DFT results

Task: estimate the PBEsol ΔSCF on r2SCAN+rVV10 geometries result for a surface Ti atom (bonded to 5 N, and to C of the adsorbate; level with the adsorbate-free surface's top heavy atom) beside intact adsorbed hexafluoroacetylacetone (enol) on bare TiN(100) (coverage 0.86 per nm²) (remark: its lab check passed, but had no case like this; its calibration, in a metal, may not carry over; at best metastable, as a reacted form is lower).
Answer: Ti 2p3/2 binding energy (referenced to the Fermi level, calibrated to one measured line) 454.89 eV

Task: estimate the PBEsol ΔSCF on r2SCAN+rVV10 geometries result for a surface Ti atom (bonded to 8 Si, and to As of the adsorbate; level with the adsorbate-free surface's top heavy atom) beside intact adsorbed AsH3 on bare C54-TiSi2(001) (coverage 0.64 per nm²) (remark: its lab check passed, but had no case like this; the thin slab distorts; the surface is metastable, as it has a lower form; its calibration, in a metal, may not carry over; at best metastable, as a reacted form is lower).
Answer: Ti 2p3/2 binding energy (referenced to the Fermi level, calibrated to one measured line) 453.71 eV